First-principles data

We ran r2SCAN+rVV10 on CuP15 (P-1) and found that its vertical distance between the top and bottom atoms of a layer is 8.95 Å, its interlayer spacing in the crystal is 10.53 Å and its distance of closest approach between atoms of different layers is 3.34 Å.